Calculated properties

With PBEsol+U, we obtain for PbGe₃SSe₃ (space group Cm) a mean atomic volume of 22.9 Å3/atom.